Simulation summary

When the gas-phase dissociative ionization e⁻ + TiMe4 → TiMe3 + CH3⁺ + 2 e⁻ is calculated with ωB97M-V//ωB97X-D3(BJ) (remark: not checked against measurements), the thermochemical threshold energy at 0 K is 12.34 eV.
When a nitrogen substitutional in cubic C (space group Fd3̄m) (charge 0, spin 1/2, about C3v symmetry, nucleus: C with 4 C at 1.53 to 1.54 Å, 3.73 Å from the atom with the most spin, mean of 3 alike) is calculated with HSE, the isotropic ¹³C hyperfine coupling a is 11.8 MHz, the axial ¹³C hyperfine coupling b (A∥ = a + 2b) is 1.11 MHz, the net spin on the atom (in its Voronoi cell) is 0.009 electrons, the net s spin on the atom (in its PAW sphere) is 0.002 electrons and the net p spin on the atom (in its PAW sphere) is 0.004 electrons.
We ran r²SCAN on an O atom (bonded to 2 In and 2 Ga; 3.76 Å from the defect) at interstitial H (charge -1; as H on metal; nearest metals Ga at 1.6 Å, Ga at 2.5 Å, Ga at 2.5 Å, In at 2.9 Å and Ga at 3.2 Å) in amorphous In-Ga mixed oxide with a molar In-to-Ga ratio of 1:1 (remark: not checked against measurements; a learned potential made the glass; usually not the lowest form at this charge; without the cell's charged background, about 0.2 eV higher per unit of positive charge; with the core hole its sign may differ) and found that its initial-state O 1s binding-energy shift (relative to its element's mean in the defect-free film) is -0.02 eV and its initial-state O 1s binding-energy shift (relative to the same atom without the defect) is 0.16 eV.
We ran r2SCAN with semicore states on an O atom (bonded to 1 In, 1 Ga and 2 Zn at 1.96 to 2.19 Å) in low-density amorphous structure of InGaZnO₄ at 5.24 grams per cubic centimetre (non-defective cell, melt-quench realization 6) (remark: such values missed their lab check; a learned potential made the glass) and found that its quadrupole coupling C_Q of ¹⁷O is -1.57 MHz.